Formula, Space group, Case, Functional, Remark, Result
α-Al2O3, R-3c, "interstitial Ta, charge +2, spin 1/2, about Ci symmetry, nucleus: Al with 6 O at 1.82 to 2.02 Å, 3.71 Å from the atom with the most spin, mean of 4 alike", HSE06, this charge is never the stable one, ²⁷Al quadrupolar coupling constant -3.27 MHz; quadrupolar asymmetry parameter η_Q 0.68; atomic spin population (Voronoi partitioning) 0.002 electrons; s-orbital spin population in the atom's PAW sphere 0.001 electrons; p-orbital spin population in the atom's PAW sphere 0.001 electrons
wurtzite AlN, P63mc, "Au on Al's site, charge -1, spin 1/2, about C3v symmetry, nucleus: Al with 4 N at 1.86 to 1.91 Å, 3.11 Å from the atom with the most spin, mean of 3 alike", PBEsol on HSE06 geometries, -, ²⁷Al quadrupolar coupling constant 3.99 MHz; atomic spin population (Voronoi partitioning) 0.003 electrons